At the r2SCAN+rVV10 level, CsTl2NbS4 [I-42m] shows an E_f of -1.00 eV/atom.
At the r²SCAN level, Mn2SiW [P4/mmm] shows an E_f of -0.04 eV/atom.
At the r²SCAN level, Y3Zn9Al2 [Immm] shows an E_f of -0.41 eV/atom.
At the r2SCAN+rVV10 level, Ga2Mg2SSe4 [P-3m1] shows an E_f of -1.08 eV/atom.
According to r²SCAN, HfMgPdZn [F-43m] has an E_f of -0.46 eV/atom.
According to r²SCAN, B2MoV2 [P4/mbm] has an E_f of -0.68 eV/atom.
According to r²SCAN, MoO6PaRb2 [I4/mmm] has an E_f of -2.70 eV/atom.
According to r2SCAN+U, Br6CaNaPu [P-31c] has an E_f of -2.05 eV/atom.
According to r²SCAN, As4CoCr3 [P2/m] has an E_f of -0.32 eV/atom.
At the r²SCAN level, BaMo4O16Yb2 [C2/c] shows an E_f of -2.63 eV/atom.
At the r2SCAN+rVV10 level, Rb2Se3Si [C2/m] shows an E_f of -1.15 eV/atom.
According to r²SCAN, Ge2LaSn [P4/mmm] has an E_f of -0.43 eV/atom.
At the r²SCAN level, NaO4VZn [I-4] shows an E_f of -2.23 eV/atom.
According to r²SCAN, As2Cs2O6Sn [P-3m1] has an E_f of -1.68 eV/atom.
At the r2SCAN+rVV10 level, Ca5Sn2Te2 [Cmce] shows an E_f of -1.31 eV/atom.
At the r2SCAN+U level, MnO5P [C2/c] shows an E_f of -1.84 eV/atom.
According to r2SCAN+rVV10, AcCe2Na3S6 [C2/m] has an E_f of -2.08 eV/atom.
According to r2SCAN+rVV10, Bi3GaK6 [P21/m] has an E_f of -0.49 eV/atom.
At the r²SCAN level, Ag3BaIn2 [P6/mmm] shows an E_f of -0.25 eV/atom.
At the r²SCAN level, UPd2Ga [Pnma] shows an E_f of -0.62 eV/atom.
According to r2SCAN+U+rVV10, Br6MnRbTl2 [P1] has an E_f of -1.11 eV/atom.
According to r²SCAN, Al4TaTi5 [P4/mmm] has an E_f of -0.30 eV/atom.
According to r²SCAN, Ca2Pd6As [C2/m] has an E_f of -0.66 eV/atom.
According to r²SCAN, CuIrMgZr [F-43m] has an E_f of -0.50 eV/atom.
According to r²SCAN, Ag3F7Ir [Cm] has an E_f of -1.41 eV/atom.
At the r²SCAN level, Ag3S8Sc3Ti [R-3m] shows an E_f of -1.40 eV/atom.
According to r²SCAN, IrLaNiY [Amm2] has an E_f of -0.58 eV/atom.
At the r²SCAN level, Au2PtSc5 [Pbam] shows an E_f of -0.84 eV/atom.
According to r²SCAN, SrZr2F10 [C2/c] has an E_f of -4.09 eV/atom.
According to r2SCAN+U, F4MgO8V4 [P1] has an E_f of -2.64 eV/atom.
According to r2SCAN+rVV10, AsFr2K [P63/mmc] has an E_f of -0.42 eV/atom.
At the r2SCAN+U+rVV10 level, Sn2WF8 [C2/m] shows an E_f of -2.53 eV/atom.